At the PET-OMAD-S (machine-learned potential) level, the (100) face of TaSiAs [P4/nmm] (3.5 Å film) shows a surface energy σ of 1.70 J/m2.
At the DFT-PBEsol level, the (010) face of HfZrPdPtSi2 [Pmc21] (15.1 Å film) shows a surface energy σ of 2.52 J/m2.
According to PBEsol+D3(BJ), the (11-20) face of AlGaO3 [R3c] (4.9 Å film) (remark: doubtful: it includes the strain energy of another functional's geometry) has a surface energy σ of 2.28 J/m2.
According to DFT-PBEsol, the (11-20) surface of TiO [P-6m2] (4.2 Å film) has a surface energy σ of 2.41 J/m2.
At the DFT-PBEsol level, the (010) surface of In3AlP2As2 [Cm] (10.4 Å film) shows a surface energy σ of 0.66 J/m2.
According to MEAM (force field), the (10-10) face of hexagonal close-packed Pb (9.0 Å film) (remark: doubtful) has a surface energy σ of 0.33 J/m2. In experiments on Pb (Fm-3m), the mean surface energy is 0.56 J/m² (generally measured just below the melting point).
According to revPBE, the (100) face of stishovite (SiO2) [P42/mnm] (6.3 Å film) (remark: doubtful: it includes the strain energy of another functional's geometry) has a surface energy σ of 0.84 J/m2. Measurements on SiO2 (amorphous) find a mean surface energy of 0.259 J/m² (296 K, surface enthalpy, dried precipitated silica gel, heat of solution calorimetry).
According to SCAN, the (100) face of InGa2Sb3 [I-4m2] (8.9 Å film) (remark: doubtful: it includes the strain energy of another functional's geometry) has a surface energy σ of 0.51 J/m2.